{"compound": "ordered Co3Al1.5Ga2.5", "space_group": "No. 6", "method": "HISS", "remark": "doubtful: it includes the strain energy of another functional's geometry", "energy of mixing from Co3Ga4 and Co3Al4 in the R-3m structure [meV/atom]": -9.176}